First-principles data

GeSe [P63/mmc] by PET-MAD-S 1.6 (machine-learned potential) (remark: doubtful: it includes the strain energy of another functional's geometry) => structural energy difference relative to the Pmma form 140.4 meV atom⁻¹